Calculated properties

Ge3SiO8 (Cmmm), As substituting for O (site 3 of 3), 1 in 16; vdW-DF-cx (remark: doubtful); calculated largest energy gap near the Fermi level: 0.722 eV
GeSi5 (C2/m); DFT (PBE); mean atomic volume: 20.9 Å³/atom